First-principles data

We ran r²SCAN, from the optical spectrum on Nb$_{3}$Pd$_{8}$In$_{7}$ (P4/mmm) and found that its plasma frequency ω$_{p}$ of the free electrons is 5.34 eV.
We ran r²SCAN, from the optical spectrum on Pt$_{3}$CuAs$_{8}$ (R$\bar{3}$) and found that its plasma frequency ω$_{p}$ of the free electrons is 2.92 eV.
We ran r²SCAN, from the optical spectrum on Chevrel-phase LuMo$_{6}$Se$_{8}$ and found that its plasma frequency ω$_{p}$ of the free electrons is 1.27 eV.
When CaGaSi (P-6m2) is calculated with r²SCAN, from the optical spectrum, the plasma frequency ω$_{p}$ of the free electrons is 4.50 eV.